Simulation summary

W2Ta3Ni (P4/mmm) was studied in r²SCAN-L, where its average DOS within approximately ±0.2 eV of the Fermi level equals 0.942 states/eV per atom.

Ta7V (Pmmm) was studied in MS-B86bl, where its average DOS within approximately ±0.2 eV of the Fermi level equals 1.404 states/eV per atom.

Within DFT-PBEsol, PbHg2Se2Te (Immm) (with the lattice vectors of PbCd2Se2Te) is found to have an average DOS within approximately ±0.2 eV of the Fermi level of 0.313 states/eV per atom.

Y2Pt4ZnGa3 (P-4m2) (-2.4% [110] uniaxial strain) was studied in DFT (r2SCAN), where its average DOS within approximately ±0.2 eV of the Fermi level equals 0.397 states/eV per atom, its energy difference ΔE with respect to the unstrained lattice equals 4.809 meV per atom and its uniaxial stress σ (positive in tension) equals -3.591 GPa.

Co4PtAl5 (P4/mmm) was studied in hybrid DFT (HSE06), where its average DOS within approximately ±0.2 eV of the Fermi level equals 0.110 states/eV per atom.

PdNiSn4 (P4/mmm) (+2.25% axial strain along [001] at fixed cross-section) was studied in DFT (LDA), where its average DOS within approximately ±0.2 eV of the Fermi level equals 0.439 states/eV per atom.

Au3CuInBi (P3m1) (on the lattice of Ni3CuInBi) was studied in DFT (LDA), where its average DOS within approximately ±0.2 eV of the Fermi level equals 0.254 states/eV per atom.

Mg5Pd3 (Cmmm) was studied in DFT (r2SCAN), where its average DOS within approximately ±0.2 eV of the Fermi level equals 0.353 states/eV per atom.

Within r²SCAN+rVV10, Ni2Mo2Si3Ge (P4mm) is found to have an average DOS within approximately ±0.2 eV of the Fermi level of 0.681 states/eV per atom.

Within rev-vdW-DF2, ZrAgZn (P-62m) (+3.6% shear strain between [0001] and [1-100]) is found to have an average DOS within approximately ±0.2 eV of the Fermi level of 0.802 states/eV per atom.

Within DFT (r2SCAN), Co2PtCu4 (P1) is found to have an average DOS within approximately ±0.2 eV of the Fermi level of 0.518 states/eV per atom, a spin polarisation near the Fermi level of -46.52 % and a highest spin moment of any atom of 1.958 μB.

Within DFT (LDA), BiHfZr2N4 (P2/m) is found to have an average DOS within approximately ±0.2 eV of the Fermi level of 0.345 states/eV per atom.

Within DFT (LDA), MgLaNi2Sb2 (P-3m1) is found to have an average DOS within approximately ±0.2 eV of the Fermi level of 0.523 states/eV per atom.

Sc6CuGa2 (P-62m) was studied in revTPSS (remark: doubtful: the average over energy may be far from the value at the Fermi level itself, and can even change the other way), where its average DOS within approximately ±0.2 eV of the Fermi level equals 1.559 states/eV per atom.

V2FeCo3 (C2) (+3% (001) biaxial strain) was studied in DFT-PBEsol, where its average DOS within approximately ±0.2 eV of the Fermi level equals 1.224 states/eV per atom, its spin polarisation near the Fermi level equals -26.13 %, its highest spin moment of any atom equals 1.974 μB and its mean in-plane stress (negative in compression) equals 11.43 GPa.

CaSc2Pt3 (P4/mmm) (+3% axial strain along [001] at fixed cross-section) was studied in mBEEF, where its average DOS within approximately ±0.2 eV of the Fermi level equals 0.528 states/eV per atom.

Hf4Nb4Mo (I4/mmm) was studied in DFT-PBEsol, where its average DOS within approximately ±0.2 eV of the Fermi level equals 1.460 states/eV per atom.

Within hybrid DFT (HSE06), Fe5Co2Ni (R3m) (+2.4% (0001) biaxial strain) is found to have an average DOS within approximately ±0.2 eV of the Fermi level of 0.232 states/eV per atom, a spin polarisation near the Fermi level of 0.33 % and a highest spin moment of any atom of 3.295 μB.

gallium (Im-3m) was studied in r²SCAN+D3(BJ), where its average DOS within approximately ±0.2 eV of the Fermi level equals 0.382 states/eV per atom, its average electron speed at the Fermi level equals 17.73 10⁵ m/s and its relative energy E_rel (reference: Pa-3 structure) equals 5.52 meV per atom.

La2Mo2C3 (C2/m) (+3% (100) biaxial strain) was studied in TM (remark: doubtful: the average over energy may be far from the value at the Fermi level itself, and can even change the other way), where its average DOS within approximately ±0.2 eV of the Fermi level equals 0.430 states/eV per atom.

Within N12, Rb3NiH6 (Fm-3m) is found to have an average DOS within approximately ±0.2 eV of the Fermi level of 0.324 states/eV per atom, a Voigt–Reuss–Hill shear modulus of 9.73 GPa, a Hill-averaged Young's modulus of 25.06 GPa, a second-order elastic constant C11 of 33.13 GPa, a second-order elastic constant C12 of 12.99 GPa and a second-order elastic constant C44 of 9.50 GPa.

rutile tantalum dioxide was studied in WC, where its average DOS within approximately ±0.2 eV of the Fermi level equals 0.383 states/eV per atom.

Mn2IrRu2PtAl2 (P-4m2) (with the lattice vectors of Mn2IrCo2PtAl2) was studied in DFT (r2SCAN), where its average DOS within approximately ±0.2 eV of the Fermi level equals 0.574 states/eV per atom, its spin polarisation near the Fermi level equals 90.11 %, its Voigt–Reuss–Hill shear modulus equals 137.0 GPa, its Hill-averaged Young's modulus equals 352.4 GPa, its second-order elastic constant C11 equals 483.4 GPa and its second-order elastic constant C12 equals 130.4 GPa.

Ba2NiZn3Si2 (P3m1) was studied in DFT-PBEsol, where its average DOS within approximately ±0.2 eV of the Fermi level equals 0.493 states/eV per atom, its Voigt–Reuss–Hill shear modulus equals 24.71 GPa, its Hill-averaged Young's modulus equals 64.43 GPa, its second-order elastic constant C11 equals 111.0 GPa, its second-order elastic constant C12 equals 54.47 GPa and its second-order elastic constant C13 equals 29.98 GPa.